Crystal	Space group	Case	Theory	Remark	Result
GePdTe	#198	neutral Ge-on-Te antisite defect, 24-atom cell	r2SCAN+rVV10	-	density of states N(E) averaged over approximately EF ± 0.4 eV 0.340 states/eV per atom
AsGeY2(001) surface	#63	6.0 Å film	r²SCAN	-	density of states N(E) averaged over approximately EF ± 0.2 eV 0.628 states/eV per atom
Zr2Pt2SSe7	P3m1	Sb substituting for Se (site 3 of 7), 1 in 21	r2SCAN+D3(BJ)	-	density of states N(E) averaged over approximately EF ± 0.4 eV 0.205 states/eV per atom
FeNi6Pt2	#12	-	LDA	-	net magnetic moment μ 0.74 Bohr magnetons per atom
Ge2Se8SiSn	#5	-	r²SCAN	-	V/N 28.9 A^3/atom
AgAs2	#14	Au atom occupying an Ag lattice site, 1 in 8	r²SCAN	-	cell parameter a 6.402 Å; unit-cell edge length b 5.490 Å; length of lattice vector c 8.438 Å; average nearest-neighbor distance at the 5-coordinate dopant site 2.696 Å; per-atom volume change ΔV/V0 -0.180 %
TiSn2S6	P-31m	-	rev-vdW-DF2	doubtful: the cell and its end members may not have kept one structure	ΔH_mix relative to SnS2 (P-3m1) and TiS2 (P-3m1) 82.91 meV/atom
AlIrMn2	#216	neutral Mn-on-Ir antisite defect, 32-atom cell	r2SCAN+rVV10	-	density of states N(E) averaged over approximately EF ± 0.4 eV 0.388 states/eV per atom; spin polarization P close to the Fermi level -4.61 %; net magnetic moment of the simulation cell (spin only) 64.7 μB; maximum atom-resolved spin moment 3.965 μB
La3MnGa3Ge2	P-62m	-	GGA-PBEsol	not the ground state; without LO-TO splitting	ω_max(Γ) 198 1/cm
Al6As7Ga	#119	neutral H interstitial, 28-atom cell	HSE	-	calculated electronic gap between occupied and empty levels 0.000 eV
C4Hf3Zr	#123	neutral missing C atom (next to 5 Hf and 1 Zr), 32-atom cell, from the pure elements	BEEF-vdW	doubtful: it includes the strain energy of another functional's geometry	formation energy 1.50 eV
SrScCuTe3	P21/m	(010) surface, 8.4 Å film	r²SCAN	-	surface energy 0.52 J/m²